We ran r²SCAN+rVV10 on a free-standing (110) film of 8 cation layers cut from rutile (P42/mnm) GeO2 (bare) (remark: not checked against measurements) and found that its mean Bader charge of the cations in cation layer 1, counted inward from the surface and averaged over the two faces is 2.51 e, its mean Bader charge of the cations in cation layer 2, counted inward from the surface and averaged over the two faces is 2.59 e, its mean Bader charge of the cations in cation layer 3, counted inward from the surface and averaged over the two faces is 2.59 e and its mean Bader charge of the cations in cation layer 4, counted inward from the surface and averaged over the two faces is 2.59 e.

When a free-standing (111) film of 5 cation layers cut from non-polar orthorhombic (Pbcn) Hf0.5Zr0.5O2 (indexed on a 4.9 × 5.7 × 5.2 Å cell, Hf and Zr in alternate planes, in-plane lattice relaxed, with areas as cut, bare) is calculated with r²SCAN+rVV10 (remark: not checked against measurements; the film left that phase as it relaxed, and what it became depends on the search), the mean Bader charge of the cations in cation layer 1, counted inward from the surface and averaged over the two faces is 2.65 e, the mean Bader charge of the cations in cation layer 2, counted inward from the surface and averaged over the two faces is 2.65 e and the mean Bader charge of the cations in cation layer 3, counted inward from the surface and averaged over the two faces is 2.65 e.

When an unsupported (010) nanosheet comprising 6 cationic layers of orthorhombic Pca21-ZrO2 (c-axis polarization, 2 HF added to each side of the slab, in-plane cell area 27 Å²) is calculated with r²SCAN+rVV10 (remark: not checked against measurements), the mean Bader charge of the cations in cation layer 1, counted inward from the surface and averaged over the two faces is 2.72 e, the mean Bader charge of the cations in cation layer 2, counted inward from the surface and averaged over the two faces is 2.68 e and the mean Bader charge of the cations in cation layer 3, counted inward from the surface and averaged over the two faces is 2.68 e.